## monoclinic AgGaTeSe (space group Cc, No. 9), holes
HSE06 + spin-orbit coupling results
S at carrier concentration 1e+18 cm⁻³ and T = 600 K: 526 μV/K
S at carrier concentration 1e+19 cm⁻³ and T = 600 K: 334 μV/K
S at carrier concentration 1e+20 cm⁻³ and T = 600 K: 180 μV/K
S at carrier concentration 1e+21 cm⁻³ and T = 600 K: 82 μV/K

## Ca6Bi2AsP (space group P21/c)
r²SCAN+rVV10 results
one-dimensional r.m.s. amplitude of vibration of calcium atoms at 0 K: 0.059 Å
one-dimensional r.m.s. amplitude of vibration of bismuth atoms at 0 K: 0.040 Å
one-dimensional r.m.s. amplitude of vibration of arsenic atoms at 0 K: 0.044 Å
one-dimensional r.m.s. amplitude of vibration of phosphorus atoms at 0 K: 0.052 Å

## monoclinic ordered Hf<sub>0.5</sub>Ti<sub>0.5</sub>S<sub>3</sub> (space group Pm, No. 6), calculated at 300 K
r²SCAN+rVV10 results
phonon thermal conductivity along the a axis: 7.9 W/(m·K)
lattice contribution to the b-axis thermal conductivity: 15 W/(m·K)
lattice thermal conductivity along [001]: 1.6 W/(m·K)

## chalcopyrite copper aluminum sulfide
DFT (r2SCAN) results
highest longitudinal piezoelectric constant e: 0.15 C m⁻²
max. longitudinal piezo coefficient d: 1.4 pC/N
maximum shear piezoelectric charge constant: 2.7 pC/N
absolute hydrostatic piezoelectric constant d<sub>h</sub>: 0.0 pC/N
maximum longitudinal g coefficient: 20.5 mV m/N
max. thickness-mode k²: 0.2 %

## orthorhombic CsCuS<sub>4</sub> (space group P2<sub>1</sub>2<sub>1</sub>2<sub>1</sub>, No. 19), n-type conduction
r²SCAN + spin-orbit coupling results
S at carrier concentration 1e+18 cm⁻³ and T = 600 K: -785 μV/K
S at carrier concentration 1e+19 cm⁻³ and T = 600 K: -587 μV/K
S at carrier concentration 1e+20 cm⁻³ and T = 600 K: -388 μV/K
S at carrier concentration 1e+21 cm⁻³ and T = 600 K: -184 μV/K

## monoclinic Ba<sub>2</sub>Cu<sub>2</sub>ThSe<sub>5</sub> (space group C2/m, No. 12)
r²SCAN+rVV10 results
root-mean-square displacement of barium atoms along a at 298 K: 0.109 Å
RMS atomic displacement (Ba, b axis, 298 K): 0.094 Å
rms displacement of Ba along c at 298 K: 0.124 Å
root-mean-square displacement of copper atoms along a at 298 K: 0.122 Å
RMS atomic displacement (Cu, b axis, 298 K): 0.129 Å
rms displacement of Cu along c at 298 K: 0.109 Å

## rhombohedral AcHICl (space group R3m, No. 160), calculated at 300 K
r²SCAN+rVV10 results
median group speed of heat-carrying modes in the direction of poorest heat conduction: 1.1 km/s
κ-weighted median phonon lifetime for transport along the least conductive direction: 72 ps

## monoclinic ordered Mg<sub>0.5</sub>Cd<sub>0.5</sub>Se (space group Cm, No. 8)
r²SCAN+rVV10 results
phonon contribution to the Helmholtz free energy (T = 50 K): 28 meV/atom
phonon contribution to the Helmholtz free energy (T = 100 K): 22 meV/atom
phonon contribution to the Helmholtz free energy (T = 200 K): -1 meV/atom
phonon contribution to the Helmholtz free energy (T = 298 K): -35 meV/atom
phonon contribution to the Helmholtz free energy (T = 600 K): -182 meV/atom
phonon contribution to the Helmholtz free energy (T = 1000 K): -437 meV/atom

## tetragonal Mg<sub>2</sub>TiRh<sub>5</sub>B<sub>2</sub> (space group P4/mbm, No. 127)
DFT (r2SCAN) results
ħω_max: 79 meV

## cubic ordered Mg<sub>0.75</sub>Cd<sub>0.25</sub>Te (space group P-43m, No. 215), n-type conduction
HSE06 + spin-orbit coupling results
maximum power factor per unit relaxation time (PF/τ) for Seebeck magnitudes ≥ 100 μV/K at 300 K: 1.7 ×10¹⁰ W/(m K² s)
maximum power factor per unit relaxation time (PF/τ) for Seebeck magnitudes ≥ 100 μV/K at 600 K: 5.2 ×10¹⁰ W/(m K² s)
maximum power factor per unit relaxation time (PF/τ) for Seebeck magnitudes ≥ 100 μV/K at 900 K: 14 ×10¹⁰ W/(m K² s)

## tetragonal ordered ZnSn<sub>0.5</sub>Ge<sub>0.5</sub>As<sub>2</sub> (space group I-4, No. 82), n-type conduction
HSE06 + spin-orbit coupling results
S at carrier concentration 1e+18 cm⁻³ and T = 900 K: -340 μV/K
S at carrier concentration 1e+19 cm⁻³ and T = 900 K: -203 μV/K
S at carrier concentration 1e+20 cm⁻³ and T = 900 K: -159 μV/K

## rhombohedral Hf<sub>2</sub>ZrN<sub>2</sub> (space group R-3m, No. 166)
DFT (r2SCAN) results
resistivity temperature coefficient α at 300 K: 0.42 % per K
resistivity ρ at T = 77 K: 3.8 uOhm cm
electrical resistivity ρ at 300 K of a 8 nm wire oriented along the most favourable of the three axes: 38 uOhm cm
300 K current-weighted mean free path of conduction electrons: 6.5 nm
Drude lifetime τ<sub>D</sub> at T = 300 K: 12 fs
electronic heat conductivity λ<sub>e</sub> at 300 K by the Wiedemann–Franz–Lorenz law: 22 W/(m·K)

## ZnGa2GeN4 (space group I-42m), holes
HSE06 + spin-orbit coupling results
S at carrier concentration 1e+18 cm⁻³ and T = 300 K: 585 μV/K
S at carrier concentration 1e+19 cm⁻³ and T = 300 K: 391 μV/K
S at carrier concentration 1e+20 cm⁻³ and T = 300 K: 219 μV/K
S at carrier concentration 1e+21 cm⁻³ and T = 300 K: 88 μV/K

## YCr3(BO3)4 (space group R32)
hybrid DFT (HSE06) results
high-frequency dielectric constant: 3.69
refractive index (RI): 1.92
optical anisotropy Δn: 0.087
sub-gap reflectivity R: 0.099
electronic part of the polarisability (α<sub>el</sub>): 21.9 Å³ per formula unit

## trigonal silver aluminum disulfide (space group P3m1, No. 156)
DFT (r2SCAN) results
high-frequency dielectric constant: 6.81
ε<sub>ion</sub>: 18.3
refractive index (RI): 2.61
optical anisotropy Δn: 0.193
sub-gap reflectivity R: 0.199
electronic part of the polarisability (α<sub>el</sub>): 11.6 Å³ per formula unit
experiment: AgAlS2 (chalcopyrite, I-42d): refractive index 2.3

## MgSn2O3 (space group Pnma), electrons
r²SCAN + spin-orbit coupling results
S at carrier concentration 1e+18 cm⁻³ and T = 300 K: -441 μV/K
S at carrier concentration 1e+19 cm⁻³ and T = 300 K: -248 μV/K
S at carrier concentration 1e+20 cm⁻³ and T = 300 K: -91 μV/K
S at carrier concentration 1e+21 cm⁻³ and T = 300 K: -45 μV/K

## monoclinic Pb<sub>2</sub>(C<sub>2</sub>O<sub>4</sub>)Cl<sub>2</sub> (space group C2/m, No. 12)
DFT (r2SCAN) results
one-dimensional r.m.s. amplitude of vibration of lead atoms at 298 K: 0.128 Å
one-dimensional r.m.s. amplitude of vibration of carbon atoms at 298 K: 0.105 Å
one-dimensional r.m.s. amplitude of vibration of oxygen atoms at 298 K: 0.122 Å
one-dimensional r.m.s. amplitude of vibration of chlorine atoms at 298 K: 0.135 Å

## cubic ZrIrBi (space group F-43m, No. 216)
DFT (r2SCAN) results
highest longitudinal piezoelectric constant e: 0.55 C m⁻²
max. longitudinal piezo coefficient d: 4.4 pC/N
maximum shear piezoelectric charge constant: 7.7 pC/N
absolute hydrostatic piezoelectric constant d<sub>h</sub>: 0.0 pC/N
maximum longitudinal g coefficient: 20.0 mV m/N
max. thickness-mode k²: 0.6 %

## rhombohedral BiTa<sub>3</sub>(PO<sub>4</sub>)<sub>6</sub> (space group R3, No. 146)
DFT (r2SCAN) results
frequency of the most intense IR-active phonon: 911 cm-1
IR intensity of the most intense mode: 8637 km/mol
summed IR intensity ΣI_IR: 47801 km/mol
ω<sub>LO</sub>,max: 1260 cm-1

## monoclinic Na<sub>2</sub>Cu<sub>4</sub>S<sub>3</sub> (space group C2/m, No. 12)
r²SCAN + spin-orbit coupling results
remark: The undoped crystal's own electrons and holes change the coefficient by 10 μV/K or more up to 10¹⁹ per cm³ at 300 K, up to 10²⁰ at 600 K and up to 10²⁰ at 900 K, and the second set's often at heavier doping and lower temperature too. Those values hang on the gap, and on giving electrons and holes the same relaxation time. r2SCAN usually makes a gap too narrow. HSE06 gives these bands a gap of 0.78 eV
intrinsic S at 300 K: 44 μV/K
intrinsic S at 600 K: 53 μV/K
intrinsic S at 900 K: 56 μV/K

## monoclinic YScGe<sub>2</sub>O<sub>7</sub> (space group C2, No. 5)
DFT (r2SCAN) results
max. phonon frequency: 945 cm-1
ω<sub>LO</sub>,max at Γ: 945 cm-1
arithmetic mean of the phonon frequencies: 390 cm-1
equivalent Debye temperature for the first phonon frequency moment: 748 K
widest phononic band gap: 98 cm-1
phonon zero-point energy E<sub>ZP</sub>: 72.5 meV/atom

## KNiIO6 (space group P312), at 300 K
DFT (r2SCAN) results
frequency at which the normalised accumulated lattice thermal conductivity reaches 50%: 86 cm-1
frequency at which the normalised accumulated lattice thermal conductivity reaches 90%: 255 cm-1

## MoSeS (space group P-6m2), holes
r²SCAN + spin-orbit coupling results
remark: The undoped crystal's own electrons and holes change the coefficient by 10 μV/K or more up to 10¹⁸ per cm³ at 600 K and up to 10¹⁹ at 900 K, and the second set's often at heavier doping and lower temperature too. Those values hang on the gap, and on giving electrons and holes the same relaxation time. r2SCAN usually makes a gap too narrow. HSE06 gives these bands a gap of 0.97 eV
max. power factor/τ (T = 300 K): 7.1 ×10¹⁰ W/(m K² s)
max. power factor/τ (T = 600 K): 18 ×10¹⁰ W/(m K² s)
max. power factor/τ (T = 900 K): 33 ×10¹⁰ W/(m K² s)

## CuHg2GaSe4 (space group I-42m)
r²SCAN+rVV10 results
percentage change in lattice constant a for a volume change of 1%: 0.38
Δc/c (%) per 1% ΔV/V: 0.25